Simulation summary

| Compound | Case | Method | Remark | Result |
|---|---|---|---|---|
| adsorbed CHCHC on Si–Ti-terminated C54-TiSi2(131) (lattice constants ordered a < b < c) | - | RPBE//rev-vdW-DF2 | the same calculation in rev-vdW-DF2 missed its lab check | ΔEf [CH4(g)/H2(g) reference] 4.06 eV |
| MoO(OH)Cl2 adsorbed on Mo/N-terminated β-Mo2N(001) | - | rev-vdW-DF2 | this method missed its lab check | formation energy w.r.t. Mo(s) + HCl(g) + H2O(g) + H2(g) -5.81 eV |
| CH2CHC adsorbed on Rh(211) | - | r²SCAN+rVV10//rev-vdW-DF2 | the same calculation in rev-vdW-DF2 missed its lab check; the slab's lower magnetic state isn't used | ΔEf [CH4(g)/H2(g) reference] 2.26 eV |
| O vacancy near the SiO2/GaN interface, polar faces of GaN | 1.2 Å into the amorphous SiO2 from interface 1, the Ga face, (0001), of GaN against SiO2, at a site bonded to 1 Ga + 1 Si, Fermi level at the VBM of GaN, against O2 molecules | hybrid DFT (HSE06) | one site in one model; not checked against measurements | E_form(q = +2) 0.39 eV; E_form(q = +1) 3.00 eV; E_form(q = 0) 5.04 eV |
| oxygen interstitial in a-Ga2O3 | Fermi level at the CBM, chemical potential set by ½O2, site forming a peroxide-type O–O dimer in the 0 charge state, with Ga neighbors at 1.93 and 2.05 Å from one atom and 1.85 and 2.02 Å from the other | DD-PBE0 | a learned potential made the glass; not checked against measurements, and a related check on crystals missed; a single hole may be bound too weakly; one site in one model | E_form, charge state -1 -0.75 eV |
| CHCHC adsorbed on the Pt(111) surface | - | r²SCAN+rVV10//rev-vdW-DF2 | the same calculation in rev-vdW-DF2 missed its lab check | ΔEf [CH4(g)/H2(g) reference] 3.48 eV |
| interstitial N2 molecule in a-InGaZnO of composition In:Ga:Zn = 3:2:1 | at the edge of a void, where it stays intact as N2 at net charge 0, neither N attached to a metal, electron chemical potential at the CBM, N2 gas reservoir | HISS | a learned potential made the glass; not checked against measurements; without dispersion; one site in one model | E_form, charge state 0 1.50 eV |
| Ru(cyclo[C(CHCH3)CHCHCHCHCH])(chd) adsorbed on Ru(10-11) | chd: 1,3-cyclohexadiene | optB88-vdW//rev-vdW-DF2 | the same calculation in rev-vdW-DF2 missed its lab check | E_form (ref. Ru(s), CH4(g), H2(g)) 10.02 eV |